Computed values

Calculations on Br1 F1 O1 Pb2 [Cmme, #67] with SevenNet-0+D3(BJ) (machine-learned potential) yield a highest Γ-point phonon frequency of the simulation cell of 420.4 cm⁻¹.